Simulation summary

AgGaTe2 (space group P1)
functional: r2SCAN
highest zone-centre vibration of the computed cell: 241.8 cm⁻¹

MgBeZnTe3 (space group Imm2)
functional: MACE-MPA-0 (machine-learned potential)
highest zone-centre vibration of the computed cell: 474.9 cm⁻¹

Be2Al2Si2P3N3 (space group P1)
functional: r2SCAN
highest zone-centre vibration of the computed cell: 731.3 cm⁻¹
energy of mixing from BeAlSiN3 and BeAlSiP3 in the Cc structure: 281.0 meV/atom

MgAlGaSnAs4 (space group I-4)
functional: HSE06
highest zone-centre vibration of the computed cell: 337.6 cm⁻¹
energy of mixing from MgGa2SnAs4 and MgAl2SnAs4 in the I-42m structure: 1.051 meV/atom

HfSn3S8 (space group P-3m1)
functional: rVV10
highest zone-centre vibration of the computed cell: 318.1 cm⁻¹
energy of mixing from HfS2 and SnS2 in the P-3m1 structure: 46.74 meV/atom

CaSn2Se2S (space group Amm2)
functional: r2SCAN
highest zone-centre vibration of the computed cell: 209.4 cm⁻¹

SnGe6C (space group Cm)
functional: PET-OMAD-S (machine-learned potential)
highest zone-centre vibration of the computed cell: 607.5 cm⁻¹

Rb2P3N3 (space group Fmmm)
functional: BEEF-vdW
highest zone-centre vibration of the computed cell: 1338 cm⁻¹

CaF2-type PtAl2
functional: PET-MAD-S 1.6 (machine-learned potential)
highest zone-centre vibration of the computed cell: 321.6 cm⁻¹

AuZn (space group Pmma), in the unit cell of AuAg
functional: PET-MAD-S 1.6 (machine-learned potential)
highest zone-centre vibration of the computed cell: 122.5 cm⁻¹

CsRbK2Au2Bi2 (space group Pm)
functional: r2SCAN
highest zone-centre vibration of the computed cell: 148.3 cm⁻¹
energy of mixing from CsK3Au2Bi2 and CsRb3Au2Bi2 in the Pm structure: 6.548 meV/atom

Zn3HgS4 (space group P-43m)
functional: rev-vdW-DF2
highest zone-centre vibration of the computed cell: 305.1 cm⁻¹